Calculated properties

At the SevenNet-0 (machine-learned potential) level, Ti2PtRhCu2Al2 (P-4m2) (remark: doubtful: it relaxed to a cell whose proportions differ from the given one's by over 8%) shows an elastic stiffness coefficient c11 of 194.7 GPa, an elastic stiffness coefficient c12 of 125.3 GPa, an elastic stiffness coefficient c13 of 159.0 GPa, an elastic stiffness coefficient c33 of 181.9 GPa and an elastic stiffness coefficient c44 of 37.76 GPa. According to PBEsol, CdAl3N (Pm-3m) (remark: doubtful: the cell is unstable against strain in DFT) has an elastic stiffness coefficient c11 of 87.38 GPa, an elastic stiffness coefficient c12 of 83.10 GPa and an elastic stiffness coefficient c44 of -46.51 GPa. According to PET-OMAD-S (machine-learned potential), Sn2InZr (P4/mmm) has an elastic stiffness coefficient c11 of 83.07 GPa, an elastic stiffness coefficient c12 of 88.03 GPa, an elastic stiffness coefficient c13 of 64.43 GPa, an elastic stiffness coefficient c33 of 119.2 GPa and an elastic stiffness coefficient c44 of 40.83 GPa. At the PET-OMat-S (machine-learned potential) level, VRb3Se4 (I-43m) (remark: doubtful: the cell is unstable against strain in DFT) shows an elastic stiffness coefficient c11 of 31.56 GPa, an elastic stiffness coefficient c12 of 4.22 GPa and an elastic stiffness coefficient c44 of -2.41 GPa. At the PET-MAD-S 1.6 (machine-learned potential) level, PtFrF6 (R-3m) (remark: doubtful: it relaxed to a cell whose proportions differ from the given one's by over 8%) shows an elastic stiffness coefficient c11 of 33.54 GPa, an elastic stiffness coefficient c12 of 16.65 GPa, an elastic stiffness coefficient c13 of 14.32 GPa, an elastic stiffness coefficient c33 of 36.29 GPa and an elastic stiffness coefficient c44 of 0.37 GPa. According to PET-OMat-S (machine-learned potential), AuGa7 (Fm-3m) has an elastic stiffness coefficient c11 of 48.81 GPa, an elastic stiffness coefficient c12 of 59.09 GPa and an elastic stiffness coefficient c44 of 2.93 GPa. According to PET-MAD-S 1.6 (machine-learned potential), Cd2NF (I41/amd) (remark: doubtful: the cell is unstable against strain in DFT) has an elastic stiffness coefficient c11 of 135.6 GPa, an elastic stiffness coefficient c12 of 172.8 GPa, an elastic stiffness coefficient c13 of 68.87 GPa, an elastic stiffness coefficient c33 of 64.14 GPa and an elastic stiffness coefficient c44 of 29.25 GPa. According to PET-OMat-S (machine-learned potential), Li4IrCu (I422) has an elastic stiffness coefficient c11 of 39.95 GPa, an elastic stiffness coefficient c12 of 41.21 GPa, an elastic stiffness coefficient c13 of 27.77 GPa, an elastic stiffness coefficient c33 of 150.8 GPa and an elastic stiffness coefficient c44 of 18.39 GPa. At the PBEsol level, CuPdCs2Cl6 (I4/mmm) (remark: doubtful: the cell is unstable against strain in DFT) shows an elastic stiffness coefficient c11 of 50.55 GPa, an elastic stiffness coefficient c12 of 11.43 GPa, an elastic stiffness coefficient c13 of 13.49 GPa, an elastic stiffness coefficient c33 of 54.85 GPa and an elastic stiffness coefficient c44 of 21.33 GPa. According to PBEsol, Ga5InBN7 (R3m) (remark: doubtful: the cell is unstable against strain in DFT) has an elastic stiffness coefficient c11 of 43.52 GPa, an elastic stiffness coefficient c12 of 391.0 GPa, an elastic stiffness coefficient c13 of 98.02 GPa, an elastic stiffness coefficient c33 of 430.6 GPa and an elastic stiffness coefficient c44 of 66.81 GPa. At the PBEsol level, FeInLa2O6 (R-3) (remark: not the ground state) shows an elastic stiffness coefficient c11 of 73.54 GPa, an elastic stiffness coefficient c12 of 325.7 GPa, an elastic stiffness coefficient c13 of 95.06 GPa, an elastic stiffness coefficient c33 of 226.6 GPa, an elastic stiffness coefficient c44 of -431.8 GPa and a maximum site-projected spin moment of 3.879 Bohr magnetons. According to PET-OMAD-S (machine-learned potential), SnCu2Mg (Fm-3m) has an elastic stiffness coefficient c11 of 79.98 GPa, an elastic stiffness coefficient c12 of 90.54 GPa and an elastic stiffness coefficient c44 of 41.64 GPa. According to PET-MAD-S 1.6 (machine-learned potential), TiTa3Zr4Ge4 (I-42m) has an elastic stiffness coefficient c11 of 257.7 GPa, an elastic stiffness coefficient c12 of 43.22 GPa, an elastic stiffness coefficient c13 of 63.93 GPa, an elastic stiffness coefficient c33 of 274.1 GPa and an elastic stiffness coefficient c44 of 65.15 GPa. According to PET-OMAD-S (machine-learned potential), PtPdCaGe2 (I-4m2) has an elastic stiffness coefficient c11 of 145.2 GPa, an elastic stiffness coefficient c12 of 49.67 GPa, an elastic stiffness coefficient c13 of 85.04 GPa, an elastic stiffness coefficient c33 of 154.6 GPa and an elastic stiffness coefficient c44 of 34.25 GPa. According to MACE-MPA-0 (machine-learned potential), GaInCu2 (P4/mmm) has an elastic stiffness coefficient c11 of 71.84 GPa, an elastic stiffness coefficient c12 of 82.56 GPa, an elastic stiffness coefficient c13 of 72.58 GPa, an elastic stiffness coefficient c33 of 96.25 GPa and an elastic stiffness coefficient c44 of 9.50 GPa. At the SevenNet-0 (machine-learned potential) level, CoNa2O2 (R-3m) shows an elastic stiffness coefficient c11 of 63.80 GPa, an elastic stiffness coefficient c12 of 64.09 GPa, an elastic stiffness coefficient c13 of 0.31 GPa, an elastic stiffness coefficient c33 of 0.53 GPa and an elastic stiffness coefficient c44 of -0.07 GPa.